| formula | system | theory | remark | relative energy with respect to the wurtzite phase [meV per formula unit] |
|---|---|---|---|---|
| lithium and silicon co-doped GaN, rocksalt phase, at 8.33% and 16.7% of the cation sites, respectively | fully relaxed Ga36Si8Li4N48 supercell, one special quasi-random structure | DFT (r2SCAN) | the same calculation in r2SCAN+rVV10 missed its lab check | 808.5 |
| Na/B co-substituted ZnO in the layered hexagonal phase, kept flat, with cation-site fractions of 4.17% and 4.17%, respectively | fully relaxed Zn44Na2B2O48 supercell, one special quasi-random structure | r2SCAN+rVV10 | not checked against measurements | 123.8 |
| rs-AlN with 25 cation% Dy | fully relaxed Al36Dy12N48 supercell, one special quasi-random structure | DFT (r2SCAN) | the same calculation in r2SCAN+rVV10 missed its lab check | 403.8 |
| Mg/Ge co-substituted GaN in the layered hexagonal phase, kept flat, with cation-site fractions of 25% and 25%, respectively | fully relaxed Ga24Mg12Ge12N48 supercell, one special quasi-random structure | DFT (PBEsol) | not checked against measurements | 351.2 |
| layered hexagonal ZnS alloyed with Ca (25% of the cation sublattice), flat layers imposed | fully relaxed Zn36Ca12S48 supercell, one special quasi-random structure | HSE06 on r2SCAN+rVV10 geometries | not checked against measurements | 193.9 |
| cation-anion co-doped bulk Al0.67Sc0.33N in the graphite-like hexagonal phase (sheets held planar, Hf replacing 2.08% of cations and C replacing 2.08% of anions) | fully relaxed Al31Sc16HfCN47 supercell, one special quasi-random structure | r2SCAN+rVV10 | not checked against measurements | 76.1 |
| zinc blende Al0.75Sc0.25N with P on 4.17% of the anion sites | fully relaxed Al36Sc12P2N46 supercell, one special quasi-random structure | DFT-LDA | not checked against measurements | 100.9 |
| Mg/Sn co-substituted GaN in the layered hexagonal phase, kept flat, with cation-site fractions of 8.33% and 8.33%, respectively | fully relaxed Ga40Mg4Sn4N48 supercell, one special quasi-random structure | r2SCAN+rVV10 | not checked against measurements | 400.8 |
| zinc blende Zn0.67Mg0.33O with uncompensated vacancies on 4.17% of the O sites | stress-free, one quasi-random Zn32Mg16O46 cell | DFT (PBEsol) | not checked against measurements | 25.2 |
| Zn/Hf co-substituted Al0.67Sc0.33N in the layered hexagonal phase, kept flat, with cation-site fractions of 4.17% and 4.17%, respectively | fully relaxed Al28Sc16Hf2Zn2N48 supercell, one special quasi-random structure | DFT (r2SCAN) | not checked against measurements | 66.0 |
| Zn/Ge co-substituted AlN in the layered hexagonal phase, kept flat, with cation-site fractions of 16.7% and 16.7%, respectively | fully relaxed Al32Zn8Ge8N48 supercell, one special quasi-random structure | DFT (r2SCAN) | not checked against measurements | 344.6 |
| zinc blende Al0.67Sc0.33N with C on 2.08% of the anion sites and O on 2.08% of the anion sites | fully relaxed Al32Sc16CN46O supercell, one special quasi-random structure | HSE06 on r2SCAN+rVV10 geometries | not checked against measurements | 115.0 |
| ZB AlN containing 12.5% magnesium and 4.17% tungsten (cation basis) | fully relaxed Al40Mg6W2N48 supercell, one special quasi-random structure | DFT (PBEsol) | not checked against measurements | 48.6 |
| rock salt ZnS with Mg on 33.3% of the cation sites | stress-free, one quasi-random Zn32Mg16S48 cell | r2SCAN+rVV10 | this method missed its lab check | 333.0 |
| rs-AlN with 8.33 cation% Sb | fully relaxed Al44Sb4N48 supercell, one special quasi-random structure | DFT (r2SCAN) | the same calculation in r2SCAN+rVV10 missed its lab check | 484.1 |
| rock salt ZnO with Sc on 8.33% of the cation sites and compensating vacancies on 4.17% of the cation sites | stress-free, one quasi-random Zn42Sc4O48 cell | HSE06 on r2SCAN+rVV10 geometries | the same calculation in r2SCAN+rVV10 missed its lab check | 161.4 |